Formula  Symmetry  Case  Functional  Total magnetic moment per atom [μ_B/atom]
CrPt4AuP  P4/mmm, no. 123  lattice parameters set to CrPt4CoP values  HSE  0.60